Simulation summary

We ran SevenNet-0 (machine-learned potential) on Co4NbTa3Ge4 (P-43m, cubic) and found that its ΔH_f is -0.38 eV per atom.
When Ca2ScTaO6 (P4/mmm) is calculated with LAK, the ΔH_f is -3.38 eV per atom.
We ran PET-OMat-S (machine-learned potential) on NiCu2SiSe2Te2 (C2, monoclinic) and found that its ΔH_f is -0.16 eV per atom.
When L21 SnPd2Ti is calculated with HSE06 hybrid DFT, the ΔH_f is -0.77 eV per atom.